First-principles data

According to DD-PBE0 on HSE06 geometries, Ge on Al's site next to S on N's site in wurtzite AlN (P63mc) (charge -1, spin 1/2, about Cs symmetry, nucleus: Al with 4 N at 1.86 to 1.91 Å, 3.18 Å from the atom with the most spin, mean of 2 alike) has a quadrupole coupling eQVzz/h of ²⁷Al of -3.35 MHz and a net spin on the atom (in its Voronoi cell) of 0.006 electrons.